Computed values

Task: estimate the r²SCAN+D3(BJ) result for Pd5SnSe2 (I4/mmm) (-1.5% biaxial strain in the (001) plane).
Answer: lowest optical phonon at the zone centre (negative if imaginary) 65.69 cm⁻¹